Simulation summary

amorphous InGaZnO4, Zn atom (with a share of the trapped electrons; neighbours O at 2.03, 2.04, 2.09 and 2.26 Å; nearest metal In at 2.64 Å; 1.91 Å from the defect) at an O vacancy (charge 0; the missing O was bonded to 1 In, 1 Ga and 2 Zn; nearest metals In at 1.7 Å, Zn at 1.9 Å, Zn at 2.1 Å, Ga at 2.6 Å and In at 3.3 Å); LAK on r2SCAN geometries (remark: such values missed their lab check; a learned potential made the glass); zinc-67 quadrupolar coupling C_Q: -13.1 MHz; quadrupolar asymmetry parameter ηQ: 0.66